Sc3RhGa2AlSn2 in Amm2; r2SCAN meta-GGA; reflection dip wavelength λ_dip 570 nm; dip reflectivity R_dip 46 %